First-principles data

Task: estimate the r²SCAN result for BaFe2S4 (space group Cccm).
Answer: calculated energy gap 1.4 eV

Task: estimate the r²SCAN result for Mg14AlCr3O6(CO3)14 (space group R3, no. 146).
Answer: calculated energy gap 2.1 eV

Q: What does HSE06 give for La2NI3 (space group Cmme)?
A: The calculated energy gap is 2.5 eV.

Q: What does HSE06 give for CaB2O4 (space group P2_1, no. 4)?
A: The calculated energy gap is 8.4 eV.

Q: What does HSE06 give for CuSnCl3 (space group R-3c)?
A: The calculated energy gap is 3.0 eV.

Task: estimate the HSE06 result for Ca3LaSb3 (space group R3c).
Answer: calculated energy gap 0.6 eV

Task: estimate the r²SCAN+rVV10 result for NiAuSn2Bi4 (space group Pmn2_1, no. 31).
Answer: calculated energy gap 0.0 eV

Q: What does HSE06 give for YBO3 (space group P2_1, no. 4)?
A: The calculated energy gap is 6.5 eV.